First-principles data

## non-crystalline Ta₂₈.₅₇O₇₁.₄₃, iodine at the oxygen position (IO), site-to-site average
hybrid DFT (HSE06) results
remark: this method missed its lab check; a learned potential made the glass; only 3 of 6 sites gave a value
vertical level above valence band (charge -1 to 0): 3.42 eV
vertical level below conduction band (charge -1 to 0): 1.51 eV

## non-crystalline B₆₆N₂₆C₈ (ρ = 3.087 g/cm³)
r2SCAN+rVV10 results
remark: a learned potential made the glass; the glass is under strong stress
harmonic heat capacity (500 K): 1.42 J/(g K)
harmonic heat capacity (600 K): 1.59 J/(g K)